First-principles data

PBE0 gives scandium on the hafnium site (site 4 of 5) in HfSiC2 (Cm, #8) (Sc doping level: 10%) a net spin magnetization integrated over the cell of 1 μ_B and a maximum local spin moment of 0.121 μ_B. DFT (PBEsol) gives cadmium on the gallium site in GaAl5As6 (P3m1, #156) (substitution level 1/4) (remark: doubtful: the moment doesn't fit the electron count, so bands are partly filled on this k-mesh) a net spin magnetization integrated over the cell of 0.556 μ_B and a maximum local spin moment of 0.054 μ_B. DFT (PBEsol) gives a neutral indium-on-arsenic antisite defect in ordered In0.75Ga0.25As (P-43m, #215) (supercell of 32 atoms) a net spin magnetization integrated over the cell of 0.022 μ_B and a maximum local spin moment of 0.002 μ_B. revPBE gives a neutral Mg vacancy (6-fold site) in Mg2Pd3O8 (P63mc) (26-atom cell) a net spin magnetization integrated over the cell of 2.001 μ_B and a maximum local spin moment of 0.158 μ_B. DFT (PBEsol) predicts that a neutral aluminum interstitial in ordered In0.5Al1.5O3 (R-3, #148) (supercell of 30 atoms) (remark: doubtful) has a net spin magnetization integrated over the cell of 0.245 μ_B and a maximum local spin moment of 0.088 μ_B. DFT (LDA) predicts that bismuth on the tellurium site (site 2 of 3) in ordered MoSe0.5Te1.5 (P3m1, #156) (Bi doping level: 16.7%) (remark: doubtful) has a net spin magnetization integrated over the cell of 0.120 μ_B and a maximum local spin moment of 0.093 μ_B. DFT (PBEsol) gives a neutral La interstitial in hexagonal La2O3 (P-3m1) (30-atom cell) (remark: doubtful: the moment doesn't fit the electron count, so bands are partly filled on this k-mesh) a net spin magnetization integrated over the cell of 0.585 μ_B and a maximum local spin moment of 0.051 μ_B. PW91 predicts that mercury on the indium site (site 1 of 2) in In2Ga2Se3Te (P3m1, #156) (substitution level 1/8) (remark: doubtful) has a net spin magnetization integrated over the cell of 0.000 μ_B and a maximum local spin moment of 0.000 μ_B. DFT (PBEsol) predicts that arsenic on the selenium site (next to 3 Ge) in a sheet of GeSb2Se4 (substitution level 1/16) (remark: doubtful: the moment doesn't fit the electron count, so bands are partly filled on this k-mesh) has a net spin magnetization integrated over the cell of 0.556 μ_B and a maximum local spin moment of 0.073 μ_B. DFT (PBE) predicts that the neutral gallium vacancy in GaAl2BN4 (Aem2, #39) (supercell of 32 atoms) has a net spin magnetization integrated over the cell of 3.001 μ_B and a maximum local spin moment of 0.468 μ_B. DFT (PBE) gives the neutral aluminum vacancy in ordered AlAs0.25P0.75 (P-43m, #215) (supercell of 32 atoms) (remark: doubtful: the moment doesn't fit the electron count, so bands are partly filled on this k-mesh) a net spin magnetization integrated over the cell of 1.889 μ_B and a maximum local spin moment of 0.168 μ_B. DFT (PBE) gives N substituting for O (site 2 of 6) in MgCdZn4O6 (P1) (1 in 12) (remark: doubtful: the moment doesn't fit the electron count, so bands are partly filled on this k-mesh) a net spin magnetization integrated over the cell of 0.878 μ_B and a maximum local spin moment of 0.272 μ_B. DFT (LDA) predicts that a neutral copper interstitial defect in BaClBr (P4/nmm, #129) (supercell of 24 atoms) (remark: doubtful) has a net spin magnetization integrated over the cell of 0.000 μ_B and a maximum local spin moment of 0.000 μ_B. DFT (LDA) gives aluminum on the silicon site (site 1 of 2) in alpha-Si3N4 (substitution level 1/12) (remark: doubtful) a net spin magnetization integrated over the cell of 0.410 μ_B and a maximum local spin moment of 0.122 μ_B. DFT (PBE) gives indium on the silicon site in ordered Ge1.5Si1.5N4 (P-6, #174) (substitution level 1/6) (remark: doubtful: the moment doesn't fit the electron count, so bands are partly filled on this k-mesh) a net spin magnetization integrated over the cell of 0.852 μ_B and a maximum local spin moment of 0.068 μ_B. DFT (PBEsol) predicts that a neutral W vacancy in WO3 (Pm-3m) (32-atom cell) has a net spin magnetization integrated over the cell of 6.001 μ_B and a maximum local spin moment of 0.706 μ_B. SCAN predicts that the neutral selenium vacancy in MoSSe (P-3m1, #164) (supercell of 24 atoms) has a net spin magnetization integrated over the cell of 0.000 μ_B and a maximum local spin moment of 0.000 μ_B. DFT (PBEsol) gives nickel on the lithium site (site 3 of 3) in Li7TaO6 (R3, #146) (Ni doping level: 14.3%) a net spin magnetization integrated over the cell of 1 μ_B and a maximum local spin moment of 0.958 μ_B. DFT (r2SCAN) predicts that the neutral gallium vacancy (site 4 of 5) in Ga5Al2As7 (Cm, #8) (supercell of 42 atoms) has a net spin magnetization integrated over the cell of 1.024 μ_B and a maximum local spin moment of 0.118 μ_B. mBJ predicts that lead on the aluminum site in ScAlO3 (R3c, #161) (Pb doping level: 25%) has a net spin magnetization integrated over the cell of 1 μ_B and a maximum local spin moment of 0.220 μ_B. RPBE+U gives the neutral iron vacancy in NbFeSb (F-43m, #216) (supercell of 24 atoms) (remark: doubtful: the moment doesn't fit the electron count, so bands are partly filled on this k-mesh) a net spin magnetization integrated over the cell of 4.481 μ_B and a maximum local spin moment of 1.992 μ_B. DFT (PBEsol) predicts that fluorine on the oxygen site in NiO (R-3m, #166) (substitution level 1/14) (remark: doubtful) has a net spin magnetization integrated over the cell of 0.001 μ_B and a maximum local spin moment of 1.254 μ_B. DFT (PBE) predicts that the neutral gallium vacancy (site 1 of 3) in ordered Ga0.75Al0.25As (Cm, #8) (supercell of 32 atoms) (remark: doubtful: the moment doesn't fit the electron count, so bands are partly filled on this k-mesh) has a net spin magnetization integrated over the cell of 0.666 μ_B and a maximum local spin moment of 0.113 μ_B. DFT (PBE) gives Mn substituting for Mg (next to 2 Se and 2 Te) in Mg3SeTe2 (I-4m2) (16.7% Mn) a net spin magnetization integrated over the cell of 5 μ_B and a maximum local spin moment of 4.165 μ_B. DFT (LDA) gives a neutral Si vacancy in 2H-SiC (P63mc) (36-atom cell) (remark: doubtful) a net spin magnetization integrated over the cell of 0.222 μ_B and a maximum local spin moment of 0.259 μ_B. rev-vdW-DF2 gives a neutral tungsten-on-selenium antisite defect in 2H-WSe2 (supercell of 24 atoms) (remark: doubtful) a net spin magnetization integrated over the cell of 0.101 μ_B and a maximum local spin moment of 0.069 μ_B. DFT (r2SCAN) predicts that a neutral Cs vacancy (site 2 of 2) in Cs2Rb2Cl3Br (Pmm2) (under +0.8% of biaxial strain in the (100) plane ({110} on the underlying tetragonal axes), 32-atom cell) has a net spin magnetization integrated over the cell of 0.997 μ_B and a maximum local spin moment of 0.131 μ_B. HSEsol gives iron on the ruthenium site in ordered RuCl1.5Br1.5 (Amm2, #38) (substitution level 1/8) a net spin magnetization integrated over the cell of 4 μ_B and a maximum local spin moment of 4.008 μ_B. DFT (r2SCAN) gives the neutral chromium vacancy in CrO3 (Ama2, #40) (supercell of 32 atoms) a net spin magnetization integrated over the cell of 0.000 μ_B and a maximum local spin moment of 0.549 μ_B. DFT (PBE) predicts that iron on the tin site in tetragonal rutile SnO2 (substitution level 1/8) (remark: doubtful: the moment doesn't fit the electron count, so bands are partly filled on this k-mesh) has a net spin magnetization integrated over the cell of 2.5 μ_B and a maximum local spin moment of 2.023 μ_B. DFT (LDA) gives antimony on the lead site in a sheet of PbBr2 (Sb doping level: 25%) a net spin magnetization integrated over the cell of 1 μ_B and a maximum local spin moment of 0.393 μ_B. PBE+D3 predicts that the neutral sodium vacancy (site 1 of 4) in Na4SiO4 (P-1, #2) (supercell of 36 atoms) has a net spin magnetization integrated over the cell of 1 μ_B and a maximum local spin moment of 0.085 μ_B.